Within r2SCAN+rVV10, BiCl2F (#71) is found to have a first-neighbor distance r(Bi–F) of 2.25 Å and a first-neighbor distance r(Bi–Cl) of 2.74 Å.
Within r2SCAN+rVV10, K2NpSe3 (#12) is found to have a first-neighbor distance r(Np–Se) of 2.85 Å and a first-neighbor distance r(K–Se) of 3.13 Å.